Calculations on the (001) face of MnGa12 in Im-3, #204 (11.2 Å thick film) with r²SCAN (remark: doubtful) yield a surface energy of 0.58 J m⁻². With PBEsol, we obtain for the (11-20) face of TiTa2Ru4Al in R-3m, #166 (4.3 Å thick film) a surface energy of 2.60 J m⁻².